First-principles data

When Si on Zr's site next to Si on Zr's site in monoclinic ZrO2 [P21/c] (charge +1, spin 1/2, about C1 symmetry, nucleus: O with 4 Zr at 2.15 to 2.37 Å, 2.5 Å from the atom with the most spin) is calculated with DD-PBE0 on HSE06 geometries, the isotropic ¹⁷O hyperfine coupling a is -13.9 MHz, the axial ¹⁷O hyperfine coupling b (A∥ = a + 2b) is -7.20 MHz, the quadrupole coupling eQVzz/h of ¹⁷O is -0.85 MHz and the net spin on the atom (in its Voronoi cell) is 0.041 electrons.
When a defect pair of a C dopant on an O site and a F dopant on an O site in alpha-Al₂O₃ (charge 0, spin 1/2, about C1 symmetry, nucleus: O with 4 Al at 1.84 to 1.97 Å, 2.86 Å from the atom with the most spin) is calculated with PBEsol on HSE06 geometries, the isotropic ¹⁷O hyperfine coupling a is -11.9 MHz, the axial ¹⁷O hyperfine coupling b (A∥ = a + 2b) is -3.67 MHz, the quadrupole coupling eQVzz/h of ¹⁷O is 2.26 MHz and the net spin on the atom (in its Voronoi cell) is 0.024 electrons.
We ran hybrid DFT (HSE06) on a defect pair of a Zr dopant on an In site and a F interstitial in c-In₂O₃ (charge +1, spin 1/2, on the In site with 6 O at a mean 2.19 Å, about C1 symmetry, nucleus: O with 4 In at 2.13 to 2.23 Å, 2.62 Å from the atom with the most spin) (remark: a lower, rearranged state exists) and found that its isotropic ¹⁷O hyperfine coupling a is -12.1 MHz, its axial ¹⁷O hyperfine coupling b (A∥ = a + 2b) is -12.7 MHz, its quadrupole coupling eQVzz/h of ¹⁷O is -1.11 MHz, its field-gradient asymmetry η is 0.77, its net spin on the atom (in its Voronoi cell) is 0.071 electrons and its net s spin on the atom (in its PAW sphere) is 0.002 electrons.
We ran DD-PBE0 on HSE06 geometries on a defect pair of a Hf dopant on a La site and an O vacancy defect in A-type La₂O₃ (charge -2, spin 3/2, on the O site with 4 La at a mean 2.39 Å, about C3v symmetry, nucleus: O with 4 La at 2.35 to 2.42 Å, 2.39 Å from the atom with the most spin, mean of 6 alike) (remark: the ground state is unsure) and found that its isotropic ¹⁷O hyperfine coupling a is -0.49 MHz, its axial ¹⁷O hyperfine coupling b (A∥ = a + 2b) is -0.71 MHz, its quadrupole coupling eQVzz/h of ¹⁷O is 0.64 MHz and its net spin on the atom (in its Voronoi cell) is 0.051 electrons.